First-principles data

Within HISS, In on Hf's site in HfO2 (Pca21) (net spin 1 μB at charge -2 and 0 μB at charge -3) (remark: one charge is never the lowest (negative U); the same atoms are lower as another defect; such values missed their lab check) is found to have a full width at half maximum of the emission band at 0 K for hole capture at charge -3 of 0.52 eV.
Within DD-r²SCAN, Ir(Si) in c-silicon (spin state with total moment 0 μB for defect charge +1 and 1 μB for defect charge 0) (remark: such values missed their lab check) is found to have an emission FWHM at 0 K for electron capture in charge state +1 of 0.11 eV and a full width at half maximum of the emission band at 0 K for hole capture at charge 0 of 0.11 eV.
The Ge(Ga)-Mn(Ga) complex in hexagonal gallium nitride (spin state with total moment 3 μB for defect charge +2 and 4 μB for defect charge +1) was studied in HISS (remark: the pair isn't bound at some charges; such values missed their lab check), where its emission FWHM at 0 K for electron capture in charge state +2 equals 0.52 eV.
Within HSE06 hybrid DFT, C(O) in m-zirconia (at the O site with 3 Zr neighbors (average distance 2.09 Å), spin moment 2 μB in the +2 charge state and 1 μB in the +1 charge state, with the +2 charge state in a metastable structure) (remark: one charge is never the lowest (negative U); such values missed their lab check) is found to have an emission FWHM at 0 K for electron capture in charge state +2 of 0.51 eV.
Within DD-r²SCAN, Zn(Si) in 4H-silicon carbide (at the h site of Si, total magnetic moment 3 μ_B for q = +1 and 2 μ_B for q = 0) (remark: the spin is unsure; such values missed their lab check) is found to have an emission FWHM at 0 K for electron capture in charge state +1 of 0.33 eV.
Within r2SCAN meta-GGA, interstitial Pt in α-Al2O3 (R-3c) (net spin 1 μB at charge +3 and 0 μB at charge +2) (remark: the same atoms are lower as another defect; a lower electronic state was found; such values missed their lab check) is found to have an emission FWHM at 0 K for electron capture in charge state +3 of 0.74 eV.
Y(Zr) in zircon-type ZrSiO4 (spin state with total moment 1 μB for defect charge 0 and 0 μB for defect charge -1) was studied in DD-r²SCAN (remark: such values missed their lab check), where its emission FWHM at 0 K for electron capture in charge state 0 equals 0.68 eV.
Within HSE06 hybrid DFT, N(O) in cubic scandium oxide (spin state with total moment 2 μB for defect charge +3 and 1 μB for defect charge +2) (remark: one charge is never the lowest (negative U); such values missed their lab check) is found to have an emission FWHM at 0 K for electron capture in charge state +3 of 0.66 eV.